La$_5$Cu$_2$Au$_5$ [C2/m] by r2SCAN meta-GGA => density of states at the Fermi level 0.63 per eV per atom
ZrPd$_3$ [P6$_3$/mmc] by r2SCAN meta-GGA => density of states at the Fermi level 0.37 per eV per atom
BaScO$_3$ [Pm-3m] by r2SCAN meta-GGA => density of states at the Fermi level 0.69 per eV per atom
TaRuRh$_2$ [P4/mmm] by r2SCAN meta-GGA => density of states at the Fermi level 0.75 per eV per atom